In₃GaAl₂AsP₅ [Cm] by PET-OMAD-S (machine-learned potential) → volume per atom 23 Å^3/atom
Mg₅Bi [R32] by r²SCAN → volume per atom 24 Å^3/atom
Zr₃TaW₈ [P3m1] by HISS → volume per atom 18 Å^3/atom
radium telluride [Fm-3m] by PBEsol → volume per atom 46 Å^3/atom
In₂Al₅GaTe₃SeS₄ [Cm] by HSE06+D3 → volume per atom 27 Å^3/atom
NbIr8 [I4/mmm] by PET-OMAD-S (machine-learned potential) → volume per atom 14 Å^3/atom
BaIrO₅ [P-1] by PBEsol → volume per atom 13 Å^3/atom
MgScPd6 [P4/mmm] by PBEsol → volume per atom 15 Å^3/atom
ScGaAl [Pnma] by PET-MAD-S 1.6 (machine-learned potential) → volume per atom 18 Å^3/atom
RbVN2 [I-42d] by rMS-RPBEl → volume per atom 18 Å^3/atom
TiV₅ [P2/m] by HSE06 → volume per atom 14 Å^3/atom
RaBe2P2 [I4/mmm] by PET-MAD-S 1.6 (machine-learned potential) → volume per atom 19 Å^3/atom
NbIr₅ [P2/m] by BEEF-vdW → volume per atom 15 Å^3/atom
CoPdNi₄ [Cmmm] by r²SCAN (remark: doubtful: the cell isn't fully relaxed) → volume per atom 11 Å^3/atom
Au₄AgGa [P2/m] by PET-MAD-S 1.6 (machine-learned potential) → volume per atom 17 Å^3/atom
Cs₂Al₂P₂S [C2/m] by PET-OMAD-S (machine-learned potential) → volume per atom 27 Å^3/atom
Li₂Mg₃CdSc₂Te₈ [C2] by PBEsol → volume per atom 33 Å^3/atom
Ti₆Ga₂Se [Fm-3m] by MACE-MPA-0+D3(BJ) (machine-learned potential) → volume per atom 17 Å^3/atom
TiNi₂Si₆ [C2/m] by PBEsol → volume per atom 14 Å^3/atom
Ga₂Al₃P₅ [R3m] by r²SCAN → volume per atom 20 Å^3/atom
Ta₃NbP₈ [P1] by r²SCAN → volume per atom 16 Å^3/atom
Ta₂MoWS₃Se₅ [Cm] by rev-vdW-DF2 → volume per atom 20 Å^3/atom
Sb2Se2S [C2/m] by rev-vdW-DF2 → volume per atom 26 Å^3/atom
Mn₃Ir₃Co₃PbSi₂ [Imm2] by PBEsol → volume per atom 13 Å^3/atom